Computed values

Q: What does r2SCAN give for YRuZn<sub>4</sub> (No. 216)?
A: The D(E) averaged from about 0.4 eV below to about 0.4 eV above E<sub>F</sub> is 0.522 states/eV per atom.

Task: estimate the N12 result for a Mn dopant on an Al site (Mn<sub>Al</sub>) in H-phase Ti<sub>2</sub>AlC (12.5% Mn).
Answer: D(E) averaged from about 0.4 eV below to about 0.4 eV above E<sub>F</sub> 0.530 states/eV per atom, spin polarisation in the vicinity of the Fermi level -2.09 %, net spin magnetic moment per cell 3.308 μB and largest on-site spin moment 3.270 μB

Q: What does mBEEF give for a Sn dopant on a Ga site (Sn<sub>Ga</sub>) in MAX-phase Ta<sub>2</sub>GaC (1 in 8)?
A: The D(E) averaged from about 0.4 eV below to about 0.4 eV above E<sub>F</sub> is 0.364 states/eV per atom.

Task: estimate the PBEsol result for WCrFe (No. 74).
Answer: D(E) averaged from about 0.4 eV below to about 0.4 eV above E<sub>F</sub> 1.188 states/eV per atom

Task: estimate the HSE06 result for a neutral Ag-on-Cu antisite in AgCuGa (P-6m2) (36-atom cell) (remark: doubtful).
Answer: D(E) averaged from about 0.4 eV below to about 0.4 eV above E<sub>F</sub> 0.245 states/eV per atom

Q: What does HSE06 give for a N dopant on an O site (N<sub>O</sub>) in Ba<sub>4</sub>In<sub>2</sub>O (No. 11) (1 in 4)?
A: The D(E) averaged from about 0.4 eV below to about 0.4 eV above E<sub>F</sub> is 0.610 states/eV per atom.

Q: What does PBEsol give for a P dopant on an O site (P<sub>O</sub>) (next to 3 Hf and 3 Zr) in ordered Hf<sub>0.75</sub>Zr<sub>2.25</sub>O (No. 155) (1 in 8)?
A: The D(E) averaged from about 0.4 eV below to about 0.4 eV above E<sub>F</sub> is 0.618 states/eV per atom.

Q: What does optPBE-vdW give for a Ga dopant on a Si site (Ga<sub>Si</sub>) in YRh<sub>4</sub>Si<sub>2</sub> (No. 136) (1 in 8)?
A: The D(E) averaged from about 0.4 eV below to about 0.4 eV above E<sub>F</sub> is 0.676 states/eV per atom.

Q: What does r2SCAN give for Sn substituting for Ti in Ti2InN (P63/mmc) (1 in 16)?
A: The D(E) averaged from about 0.4 eV below to about 0.4 eV above E<sub>F</sub> is 0.490 states/eV per atom.

Q: What does MS1 give for a neutral Pd vacancy defect (v<sub>Pd</sub>) in Mg<sub>2</sub>PdBi (No. 123) (32-atom cell)?
A: The D(E) averaged from about 0.4 eV below to about 0.4 eV above E<sub>F</sub> is 0.347 states/eV per atom.

Task: estimate the r²SCAN-L result for an I dopant on a Se site (I<sub>Se</sub>) in In<sub>3</sub>Se (No. 166) (1 in 7).
Answer: D(E) averaged from about 0.4 eV below to about 0.4 eV above E<sub>F</sub> 0.390 states/eV per atom

Q: What does HSE06 give for YRhAu<sub>2</sub> (No. 119)?
A: The D(E) averaged from about 0.4 eV below to about 0.4 eV above E<sub>F</sub> is 0.294 states/eV per atom.